formula	case	theory	remark	result
thermal atomic layer deposition of MoSi2 on the Si-terminated (10-11) surface of hexagonal MoSi2 using MoF5 followed by SiH3CH3	doses: 10 Pa for 2 s then 100 Pa for 10 s, with 5 s purges	a mean-field microkinetic model on rev-vdW-DF2 (worse than guessing on published processes)	this model missed its lab check; saturation is unsure, as dense layers rebuild the surface; self-limited growth, off the film's composition, with solid Mo2C favoured; the outcome rests on a by-product's vapour pressure, which is very unsure	net Mo growth per cycle (100 °C) 0.41 atoms/nm²; net Si growth per cycle (100 °C) 0.0053 atoms/nm²
thermal atomic layer deposition of molybdenum on Mo(111) with MoCp(CO)2(NO) as the precursor and H2 as the co-reactant	doses: 10 Pa for 2 s then 100 Pa for 10 s, with 5 s purges	a mean-field microkinetic model on rev-vdW-DF2 (worse than guessing on published processes)	this model missed its lab check; the precursor already loosens a ligand as it lands; the model has no sink for the precursor's carbon, so any that stays limits growth; no growth of Mo, with solid MoC favoured; that may be false, as this functional puts deposition too far uphill	net Mo growth per cycle (200 °C) 0.00 atoms/nm²; net Mo growth per cycle (300 °C) 0.00 atoms/nm²; net Mo growth per cycle (400 °C) 0.00 atoms/nm²
thermal ALD, film: Mo5Si3, starting surface: Mo5Si3(110), Si-terminated, pulse sequence: MoF5, Si2Cl6, H2	doses: 10 Pa for 2 s then 100 Pa for 10 s then 100 Pa for 10 s, with 5 s purges	a mean-field microkinetic model on RPBE//rev-vdW-DF2 (worse than guessing on published processes)	this model missed its lab check; growth from the precursor alone may be false; saturation is unsure, as dense layers rebuild the surface; no growth of Mo5Si3; that may be false, as this functional puts deposition too far uphill	net Mo growth per cycle (100 °C) 0.00 atoms/nm²; net Si growth per cycle (100 °C) -0.0066 atoms/nm²; net Mo growth per cycle (200 °C) 0.00 atoms/nm²; net Si growth per cycle (200 °C) 0.00 atoms/nm²; net Mo growth per cycle (300 °C) 0.00 atoms/nm²; net Si growth per cycle (300 °C) -0.026 atoms/nm²